First-principles data

With GGA-PBE, we obtain for a 2D slab of W4Te5Se3 (remark: doubtful) a work function of 4.47 eV.